First-principles data

Within PBE, Re substituting for Mo (site 3 of 3) in WMo3S7Se (P3m1) (11.1% Re) (remark: doubtful) is found to have a net spin moment of the cell of 0.120 μB and a largest spin moment on one atom of 0.074 μB. zinc blende GaP was studied in GFN1-xTB (tight binding), where its shear modulus (Hill average) equals 36.94 GPa, its Young's modulus (Hill average) equals 94.07 GPa, its elastic constant C11 equals 104.2 GPa, its elastic constant C12 equals 51.60 GPa, its elastic constant C44 equals 46.40 GPa and its Poisson's ratio (Hill average) equals 0.273. When it is measured, the shear modulus is 58 GPa (zincblende, isotropic polycrystal average), the Young's modulus is 140 GPa, the C11 is 141.2 GPa (cubic ZnS structure), the C12 is 62.53 GPa (zincblende, single crystal, 300 K, n-type, 1-8e16 cm-3), the C44 is 71.6 GPa (293 K) and the Poisson's ratio is 0.31 (single crystal). Mg₂RbCsCl₆ (#187) was studied in PBE, where its mean electron mass equals 0.39 m_e. A neutral N vacancy (next to 2 Ge and 1 Si) in ordered Ge₂.₅Si₀.₅N₄ (#82) (28-atom supercell, elemental reference states) was studied in r2SCAN, where its defect formation energy equals 3.7 eV. Within PBE, MnCdSe₂ (#12) is found to have a largest spin moment on one atom of 4.562 μB. A neutral Sn vacancy in beta-Sn₃N₄ (#176) (28-atom supercell, N-rich conditions) was studied in LAK (remark: doubtful: it includes the strain energy of another functional's geometry), where its defect formation energy equals 8.9 eV. a VWNb₂O₈(010) slab (#35) (6.8 Å thick) was studied in HSE03 (remark: not the ground state), where its net moment equals 0.3 μB/atom. an AgBa₂Sb(110) slab (#225) (8.7 Å thick) was studied in PW91 (remark: doubtful: it includes the strain energy of another functional's geometry), where its surface energy equals 0.4 J/m2. a MnP-type NiSi(001) slab (8.4 Å thick) was studied in PBE, where its surface energy equals 1.9 J/m2. a monoclinic Ga₂O₃(100) slab (12.1 Å thick) was studied in HSE06@PBE, where its calculated smallest direct gap equals 3.658 eV. When bulk Ga2O3 (β, C2/m) is measured, the smallest direct gap is 4.9 eV (ARPES). A neutral Mg vacancy (6-fold site) in TiMg₂SiO₆ (#8) (30-atom supercell, elemental reference states) was studied in PW91 (remark: doubtful: it includes the strain energy of another functional's geometry), where its defect formation energy equals 7.8 eV. Within LDA, a two-dimensional structure of In₂Te₅ (#36) (1-layer-thick film) is found to have an electron affinity of 4.0 eV.